First-principles data

Calculations on Ac4OsBr4 (C2/c) with r2SCAN yield a cell volume per atom of 38 Å^3/atom.
With r2SCAN, we obtain for KPt2B2 (I4/mmm) a heat of formation of -0.1 eV/atom.
With r²SCAN, for the best-conducting or the mean polarisation, we obtain for Li2AgSn2 (I4_1/amd) a lowest plasmon energy ħω_p (highest-conductivity or averaged polarization) of 12.10 eV.
With r²SCAN+rVV10, we obtain for NaCaIBr2 (P-1) a hole effective mass in the heaviest direction of 9.84 mₑ, a vertical energy spacing from the valence band edge to the next band below of 0.15 eV, a minimum energy separation to the next conduction band for states near the CBM of 0.56 eV, a smallest separation ΔE_min to the next band for near-edge hole states of 0.02 eV, an energy separation between the CBM and the opposite-spin conduction band edge of 0.00 eV and an absolute VBM offset between spin channels of 0.00 eV.